RPBE//PBE0-D3(BJ) predicts that the gas-phase reaction WF6 → WF5 + F has a molar reaction enthalpy at 298 K of 495.5 kJ/mol.

HSE06 on r2SCAN+rVV10 geometries predicts that an anatase TiO2 supercell of 16 formula units with 1 Y and 1 Ta substituting for Ti (lowest in energy of the arrangements tried, cell shape and volume relaxed) (remark: the same calculation in r2SCAN+rVV10 missed its lab check; the rutile cell can't hold a distortion that may lower it; these methods wrongly put other TiO2 phases below rutile) has a total energy with respect to the rutile phase of -83.7 meV per formula unit.

r2SCAN+rVV10 gives a single Cu adatom on Cu(111) with a quarter monolayer of O (remark: the added element's arrangement is assumed) a nearest-neighbour distance to O at the saddle point for the most facile hop of 1.95 Å, a hTS of the easiest hop (zero at the clean surface's outermost atom) of 0.77 Å, a Bader charge at the saddle point for the most favorable hop of 0.46 e and an abs(ms) of the adatom from Hirshfeld partitioning, saddle point of the lowest-barrier hop of 0.00 μB.

DFT (r2SCAN) predicts that Al migration by the vacancy mechanism in Hf (P63/mmc) (on Hf's site, paired with a vacancy of Hf) has a magnetic moment of Al in the lowest-energy state of 0.0 μB, a relaxation volume Ω_rel of the lowest-energy state of -15.1 Å³ and a nearest aluminum-hafnium separation in the lowest-energy state of 3.05 Å.

rev-vdW-DF2 gives Ru(C2H5)(CO) adsorbed on the Ru(10-15) surface a shortest Ru_ads–Ru_surf distance of 2.52 Å, a shortest C-Ru distance (adsorbate C, surface Ru) of 1.95 Å, a shortest H-Ru distance (adsorbate H, surface Ru) of 1.98 Å, a Ru–C bond length in the adsorbate of 2.15 Å, a C–H bond length in the adsorbate of 1.16 Å and an internal C-C bond length of the adsorbate of 1.54 Å.

r2SCAN+rVV10 predicts that polar orthorhombic (Pca21) ZrO2 with Te on 3.12% of the cation sites (stress-free, one quasi-random Zr31TeO64 cell) (remark: not checked against measurements) has a bulk modulus K (VRH) of 208 GPa and a G_VRH of 107 GPa.

scalar-relativistic PBE0 predicts that a pair of neutral Mn and Cd atoms in vacuum (lowest electronic state found, head-on collision, vs. center-of-mass energy) (remark: not checked against measurements) has a closest-approach distance at 1 eV of 2.344 Å, a closest-approach distance at 3 eV of 2.031 Å, a closest-approach distance at 10 eV of 1.690 Å, a closest-approach distance at 30 eV of 1.401 Å, a closest-approach distance at 100 eV of 1.087 Å and a closest-approach distance at 300 eV of 0.830 Å.

HSE06 ΔSCF on r2SCAN+rVV10 geometries predicts that a Cl atom (bonded to Hf of the surface; accepting an H bond from N, accepting an H bond from O) of reacted SiMe3Cl (split into C3H9Si (on N) and Cl (on Hf)) on aminated monoclinic HfO2(001), with 3.8 bridging NH2 and 3.8 bridging OH per nm² (coverage 0.95 per nm²) (remark: not checked against measurements; the surface is metastable, as it has a lower form; other products may be lower) has a Cl 2p3/2 binding energy minus that of Cl bonded to Si in gaseous SiMe3Cl of -3.20 eV.